Formula  Space group  System  Functional  Result
C6H2Br2N2O  P212121  at 4 GPa  rev-vdW-DF2  electron effective mass 3.42 m0
InAl2P2Bi  Imm2  on the lattice of InAl2P2Sb  r²SCAN+SOC  computed smallest valence-to-conduction band gap at the same k-point 0.168 eV